Ti6BiSb (space group P-6m2)
functional: SevenNet-l3i5 (machine-learned potential)
cell volume per atom: 18.3 Å³ per atom

AlGaNP (space group #156), ε_biax = -1% in the (10-10) plane
functional: DFT-LDA
cell volume per atom: 15.1 Å³ per atom

TaGaO4 (space group #152)
functional: MACE-MPA-0 (machine-learned potential)
cell volume per atom: 18.2 Å³ per atom

GaInNAs (space group #160), ε_biax = -1% in the (11-20) plane
functional: DFT-LDA
cell volume per atom: 18.3 Å³ per atom